Computed values

Crystal	Symmetry	Case	Theory	Remark	Result
H diffusion within the Σ5 symmetric tilt grain boundary with (310) boundary plane and [001] tilt axis in fcc Ir	-	-	r²SCAN	this method missed its lab check	segregation energy from the Ir lattice interior, most stable bulk site as reference (negative = stable segregation) -0.82 eV
cubic zirconium carbide (ZrC)	Fm-3m, #225	Nb dissolved, rich limits set by the pure elements or spontaneous vacancies, ignoring other compounds	RPBE on r2SCAN geometries	not checked against measurements	equilibrium interstitial diffusion activation energy Q in the Zr-rich limit, measured from its lowest-energy site 10.09 eV; equilibrium interstitial diffusion activation energy Q in the C-rich limit, measured from its lowest-energy site 10.97 eV
amorphous gallium zinc oxide with an atomic Ga:Zn ratio of 1:1	-	Ga atom (bonded to 4 O; 3.85 Å from the defect) (the higher in shift of 2 such) at an O vacancy (charge +2; the missing O was bonded to 1 Ga and 3 Zn; nearest metals Ga at 2.1 Å, Zn at 2.7 Å, Zn at 2.8 Å, Zn at 2.9 Å and Ga at 3.2 Å)	r²SCAN	not checked against measurements; a learned potential made the glass; includes a lasting rearrangement of the glass; without the cell's charged background, about 0.2 eV higher per unit of positive charge; with the core hole its sign may differ	Ga 1s XPS binding energy shift (initial-state approximation) referenced to the mean of all Ga sites in the defect-free film 0.25 eV; Ga 1s binding energy shift in the initial-state approximation, relative to the same atom without the defect 0.25 eV
cubic platinum dialuminide (PtAl2)	Fm-3m, #225	osmium diffusing by the vacancy mechanism, on Al's site, paired with a vacancy of Al, rich limits set by the pure elements or spontaneous vacancies, ignoring other compounds	RPBE on r2SCAN geometries	the same calculation in r2SCAN missed its lab check; diffusion in real samples may be far faster	diffusion activation energy at the equilibrium vacancy concentration under Pt-rich conditions 2.27 eV; diffusion activation energy at the equilibrium vacancy concentration under Al-rich conditions 3.59 eV
a single W adatom at a B step (with a triangular microfacet) of Pd(111)	-	-	RPBE	the same calculation in r2SCAN+rVV10 missed its lab check on metal adatoms; the adatom is metastable, as it's lower once it enters or rearranges the surface; the slab's magnetism may be an artefact	step-foot adsorption energy, E_ads = E(slab+atom) − E(slab) − E(atom) -6.303 eV
intermediate 2 of the SiF3-NHSi(NH2)3 + HF reaction (Si–N cleavage, aqueous, silicon nitride cluster model)	-	3 further explicit waters, etchant at 1 mol/L, associative path; at this point: adduct	B3LYP-D4/C-PCM	-	silicon–nitrogen separation along the bond to the leaving group 1.791 Å; d(Si–O) of the new bond 1.954 Å; angle between the newly formed bond and the leaving-group bond 90 degrees
B-Ta2O5	C2/c	Sb on Ta's site	HSE06	this charge state isn't settled	closest antimony–oxygen distance, charge state +2 1.88 Å; off-centre displacement of the Sb atom at charge +2 0.21 Å
C grain boundary diffusion along the Σ9 (114)[1-10] symmetric tilt boundary in fcc Rh	-	-	PBEsol	the same calculation in r2SCAN missed its lab check	activation energy for migration of interstitial C along [1-10] 0.91 eV; activation energy for migration of interstitial C along [22-1] 2.20 eV
F-terminated Si0.5Ge0.5(100)-(2×1) with one F per dimer atom	-	etch step (*Ge)(*Si)(*SiF)GeF + HF(g) → (*Si)(*SiF)GeF2 + *GeH (HF breaking the Ge-Ge back bond), at the Ge that starts bonded to F at 1.75, Si at 2.40, Si at 2.47 and Ge at 2.43 Å, whose 2.43 Å bond breaks, 1.22 nm² cell	r2SCAN+rVV10	one random arrangement of the alloy	d(Ge–F) of the new bond in the product 1.74 Å; d(Ge–H) of the new bond in the product 1.53 Å
hydroxylated α-Al2O3(0001), with 15.3 bridging OH per nm²	-	O atom (bonded to W; accepting an H bond from O) of intact adsorbed WOCl4, coverage 0.73 per nm²	r2SCAN on r2SCAN+rVV10 geometries	a bond of the surface opens; less sure, as electrons probably drifted into a level that the hole pulls down	net Bader charge of the core-ionized oxygen atom, core-hole charge included -0.55 e; adsorbate's uptake of Bader electrons in response to core ionisation (overstates the charge transfer) 0.26
Ge dangling bond (backed by two Si and one Ge) with added NH2 near the interface of SiO2 on relaxed Si0.5Ge0.5(001)	-	0.9 Å into the Si0.5Ge0.5 from interface 1	HSE06	one site in one model; the site was built around H, so may be tight; a lower structure may be missing; the passivant also bonds to other atoms; its rebonding leaves an atom further out short of a bond; not checked against measurements	NH2-radical binding energy (bound if >0), q = +1 before and after binding 3.41 eV
B on W's site in amorphous W36Si14N50	-	mean over sites	RPBE on r2SCAN geometries	not checked against measurements; a learned potential made the glass; some hops don't start from their lowest state; sites were chosen for an easy hop of the host's atom	vacancy exchange barrier with a neighboring W vacancy 1.27 eV
AlN(0001) terminated by NH2 on 75 % and NH3 on 25 % of the top-layer Al atoms	-	recoil ejection of Al(NH3) from the surface, kick along the outward normal to the group Al(NH3) as a whole, which has 3 Al-N bonds to the surface and whose Al lies 2.54 Å below the highest atom, 1.00 nm² cell at 0 K, one trajectory after a recoil of 23.66 eV, the departing fragment being the kicked atoms with any ligands that hung on them, less any that have broken away	r2SCAN molecular dynamics	-	fragment magnetic moment from atomic-sphere integration, t = 44.68 fs 0.00 Bohr magnetons; fragment magnetic moment from atomic-sphere integration, t = 52.27 fs 0.00 Bohr magnetons; fragment magnetic moment from atomic-sphere integration, t = 60.22 fs 0.00 Bohr magnetons; fragment magnetic moment from atomic-sphere integration, t = 88.57 fs 0.05 Bohr magnetons; fragment magnetic moment from atomic-sphere integration, t = 105.07 fs 0.09 Bohr magnetons
the reaction MoCp(CO)2(NO)* → MoCp(CO)2* + NO* on Mo(110) precovered with 11.4 O per nm²	-	1.75 nm² cell	harmonic transition-state theory on r2SCAN+rVV10//rev-vdW-DF2	the same calculation in rev-vdW-DF2 missed its lab check on clean surfaces' barriers; the layer has a lower arrangement that the search missed; the layer rearranges into a higher form than its reference, and a lower one may exist; may be too fast, as any rise to the separated fragments isn't counted	log10 of the reactive uptake coefficient at 300 °C, excluding site blocking by the layer 0.0
bare β-Ga2O3 (010) surface	-	Si atom (in C4H12NSi; bonded to N and 2 C, and to O of the surface) of reacted SiMe2(NMe2)2 (split into C4H12NSi (on Ga and O) and C2H6N (on Ga)), coverage 0.73 per nm²	r2SCAN ΔSCF on r2SCAN+rVV10 geometries	its lab check passed, but had no case like this; the surface is metastable, as it has a lower form; other products may be lower	binding energy Eb of the silicon 2p3/2 level with respect to the vacuum level of the surface without adsorbates (calibrated to one measured line) 107.68 eV
zinc-blende GaAs	F-43m	Mg on Ga's site next to O on As's site, charge -2, atom: Mg with 1 O at 1.99 Å, 3 As at 2.69 to 2.74 Å and 1 Ga at 2.87 Å, part of the defect	r²SCAN	-	net Bader charge on Mg in the ground state 1.59 e